{"formula": "CsBF4", "sg": "Pnma", "xc": "SCAN+rVV10", "remark": "doubtful: it includes the strain energy of another functional's geometry", "ΔEf [eV/atom]": -3.28, "experiment": "formation enthalpy -1887.8 kJ/mol (298 K)"}
{"formula": "SrCaGa4 intermetallic", "sg": "F-43m", "xc": "HISS", "D(E) averaged from about 0.4 eV below to about 0.4 eV above EF [states/eV per atom]": 0.374}
{"formula": "Sc2Pd5PtSi (scandium palladium platinum silicide)", "sg": "Cm", "xc": "r²SCAN", "density ρ [g cm⁻³]": 9.457, "mean nearest-neighbour (NN) spacing [Å]": 2.447, "a-axis lattice constant [Å]": 9.559, "b [Å]": 5.533, "unit cell dimension c [Å]": 6.444, "lattice angle β of the conventional cell [°]": 119.5}
{"formula": "Zr5Ta3C4 (zirconium tantalum carbide)", "sg": "Cm", "xc": "HSE12s", "remark": "doubtful: the cell and its end members may not have kept one structure", "ΔE_mix vs. P-3m1 Ta2C and P-3m1 Zr2C [meV/atom]": 60.51}
{"formula": "Y2CuTe (yttrium copper telluride)", "case": "(010)-oriented film, about 11 Å thick, orientation given in the ordered crystal's axes, with sulfur in place of the outermost tellurium", "xc": "HSE", "theoretical band gap [eV]": 0.00}
{"formula": "(100)-oriented β-ZrSi surface", "case": "7.5-Å-thick slab", "xc": "HSE", "D(E) averaged from about 0.2 eV below to about 0.2 eV above EF [states/eV per atom]": 0.546}
{"formula": "Y8Ir6CuAu intermetallic", "sg": "I4/mmm", "xc": "GGA-PBEsol", "ΔEf [eV/atom]": -0.73}
{"formula": "Ca2MgInO (calcium magnesium indium oxide)", "sg": "P4/mmm", "xc": "mBEEF", "remark": "doubtful: the cell and its end members may not have kept one structure", "ΔE_mix vs. Pm-3m Ca3InO and Pm-3m Mg3InO [meV/atom]": -15.01}
{"formula": "Cs2RbScF6 (cesium rubidium scandium fluoride)", "sg": "Fm-3m", "case": "(110) surface, 13.2-Å-thick slab", "xc": "r2SCAN+SOC", "IP [eV]": 7.40}
{"formula": "CeRu2Ge2 (cerium ruthenium germanide)", "sg": "I4/mmm", "xc": "r²SCAN", "D(E) averaged from about 0.4 eV below to about 0.4 eV above EF [states/eV per atom]": 0.737, "electron spin polarization in an energy window around EF [%]": 31.72, "largest on-site spin moment [Bohr magnetons]": 0.845, "experiment": "ordered moment 1.98 μB (for Ce)"}
{"formula": "MgCu5 intermetallic", "sg": "P6/mmm", "case": "point defect Zn_Mg, 1 out of 6", "xc": "r²SCAN", "a-axis lattice constant [Å]": 4.792, "unit cell dimension c [Å]": 4.072, "avg. dopant–NN distance (6 neighbors) [Å]": 2.655, "ΔV/V (per-atom volumes) [%]": -0.512}
{"formula": "Au3Ag2In intermetallic", "sg": "P-6m2", "case": "(11-20) surface, 8.9-Å-thick slab", "xc": "GGA-PBEsol", "WF [eV]": 4.53}